First-principles data

Q: What does PBE give for the (010) surface of orthorhombic CoTe2 (Pnnm) (9.4 Å film)?
A: The surface formation energy is 0.39 J/m².

Task: estimate the rSCAN result for a neutral In vacancy (V_In) (site 1 of 3) in monoclinic Sc3In3GaN7 (Cm, monoclinic) (42-atom cell) (remark: doubtful: the moment doesn't fit the electron count, so bands are partly filled on this k-mesh).
Answer: total spin magnetic moment of the cell 2.006 μB and max. atomic spin moment ms 0.270 μB

Task: estimate the PBE result for neutral Cu at an interstitial site (Cu_i) in trigonal ordered W0.5Mo0.5S0.5Te1.5 (P3m1, trigonal) (24-atom cell).
Answer: calculated max. energy gap near EF 0.220 eV and calculated E_gap (HOMO-LUMO) 0.000 eV

Task: estimate the rVV10 result for the (001) facet of sellaite (magnesium fluoride) (13.7 Å film).
Answer: conduction band minimum below the vacuum level 2.10 eV